## otherwise adsorbate-free Si(001)-(2×1), reaction OH* → O* + H* (decomposition of an adsorbed fragment; the group's H moves to a surface Si atom that is two bonds from its site, and its O atom bonds to a surface Si atom that is bonded to its site) at the two atoms of one dimer (Si-OH and Si-H), 2.36 nm² cell
RPBE//r²SCAN+rVV10 results
remark: r2SCAN+rVV10 missed its lab check on barriers; a spin crossing wasn't calculated; its electronic state is in doubt
activation barrier (from the start of the path): 1.60 eV
reverse barrier: 1.29 eV

## amorphous SiO₂ with a surface OH density of 4.1 nm⁻², etch step (*O)SiF3 + PF3(g) → *OPF2 + SiF4(g) (PF3 breaking the last Si-O back bond; once the site has reacted with 2 HF), at the Si that starts bonded to F at 1.56, F at 1.57, F at 1.57 and O at 1.60 Å, whose 1.60 Å bond breaks, 1.45 nm² cell
HSE06-D3(BJ)//r²SCAN+rVV10 with a CCSD(T) cluster correction results
remark: r2SCAN+rVV10 missed its lab check on barriers; a higher saddle may lie on the way; one patch of a glass that a learned potential made; one site of one small amorphous model; the surface is metastable, as it has a lower form
activation barrier (from the adsorbed state): 1.99 eV
transition-state energy (relative to the separated reactants): 1.68 eV
reverse barrier (from the adsorbed products): 1.56 eV
overall barrier (largest rise from any state to a later one, desorption included): 1.99 eV